Calculations on TaInO₂ (No. 187) with PBE yield a ΔHf of -1.8 eV/atom.

Calculations on cubic spinel ZnIn₂O₄ (uniaxial [111] strain of +2%) with LDA (remark: doubtful) yield a hole effective mass mh* harmonically averaged over directions of 1.557 mₑ.

With PBE, we obtain for Ta₂NbSi₆ (No. 21) (-1.5% equibiaxial strain in (001), other strain components zero) a mean nearest-neighbor separation of 2.573 Å, a minimum first-shell coordination distance d_min of Nb of 2.601 Å and a longest Nb–X distance (X = first-shell neighbor) of 2.794 Å.

Calculations on an ultrathin sheet of WTe₂ with SCAN yield an average in-plane Young's modulus Y2D of 94.96 N/m.